Computed values

Formula & Symmetry & Case & Theory & Remark & Result & measured \\
\hline
MnFe$_{3}$Co$_{4}$P$_{4}$ & Pm & - & DFT (PBEsol) & - & volume 10.6 Å³/atom & - \\
Cu$_{2}$WS$_{2}$Se$_{2}$ & Cmm2 & - & PBEsol+U & - & hole mass (harmonic mean over directions) 0.697 m_e & - \\
In4AlSb5 & Cm & - & DFT (r2SCAN) & - & mean electron effective mass 0.03 m_e & - \\
FeNi$_{3}$O$_{4}$ & Pm$\bar{3}$m & - & DFT (PBE) & not the ground state; doubtful & formation energy -0.61 eV/atom & - \\
Ga$_{5}$P$_{4}$As & Cm & - & DFT (PBEsol) & - & lattice constant a 12.85 Å; lattice constant b 3.879 Å; lattice constant c 9.492 Å & - \\
PtPdSi2 & P21/m & - & PET-OMat-S (machine-learned potential) & - & volume 15.2 Å³/atom & - \\
In$_{7}$Bi & P$\bar{6}$m2 & Pb$_{In}$ (site 3 of 3), 4.76% Pb substitution & DFT (PBEsol) & doubtful: the k-mesh, or the interpolation on it, may be too coarse & density of states within about 0.4 eV of the Fermi level 0.492 states/eV per atom & - \\
GaTe & I4/mcm & - & DFT (PBE) & - & formation energy -0.23 eV/atom & GaTe (C2/m): formation enthalpy -78.8 kJ/mol (298 K, calorimetry) \\
Hf$_{2}$Zr$_{2}$Si$_{4}$Se$_{3}$S & Cm & Ga$_{Si}$, substituted fraction x = 1/16 & r²SCAN+rVV10 & doubtful: it includes the strain energy of another functional's geometry & substitution energy 0.71 eV & - \\
HfSnS$_{2}$Se$_{2}$ & - & Sb$_{Sn}$ in a sheet, 25% Sb substitution & DFT (PBEsol) & - & density of states within about 0.4 eV of the Fermi level 0.147 states/eV per atom & - \\
Be$_{2}$Cd$_{2}$HgTe$_{5}$ & R3m & (11$\bar{2}$0) surface plane, film thickness 8.6 Å & DFT-LDA & - & ionization energy 5.38 eV & - \\
K$_{4}$Sb$_{3}$ & Cmcm & - & PET-MAD-S 1.6 (machine-learned potential) & - & volume 40.0 Å³/atom & - \\
palmierite-type Sr$_{3}$P$_{2}$O$_{8}$ & - & neutral Vac$_{Sr}$ (6-fold site), cell size N$_{atoms}$ = 52 & DFT (PBE) & - & net spin moment of the cell 2 μB; largest spin moment on one atom 0.112 μB & - \\
K2Sn2CTe & P3m1 & - & PET-OMat-S (machine-learned potential) & - & formation energy 0.24 eV/atom & - \\
AlB2-type TiB2 & P6/mmm & (11-20) surface, 10.6 Å film & DFT (PBEsol) & - & surface energy 4.46 J/m2 & - \\
bcc tungsten & - & (111) surface plane, film thickness 14.6 Å & DFT (PBEsol) & - & density of states within about 0.2 eV of the Fermi level 0.437 states/eV per atom & - \\